Computed values

| Crystal | Functional | Remark | Result |
|---|---|---|---|
| the gas-phase dissociation SnHBr3 → SnHBr2 + Br | r²SCAN-D4//ωB97X-D3(BJ) | not checked against measurements | bond cleavage energy at 0 K 3.11 eV |
| gas-phase dissociative ionization e⁻ + SiCpCl2 → SiCl2⁺ + Cp + 2 e⁻ | r²SCAN-D4//ωB97X-D3(BJ) | not checked against measurements | thermodynamic energy threshold E$_{thr}$ at 0 K 10.73 eV |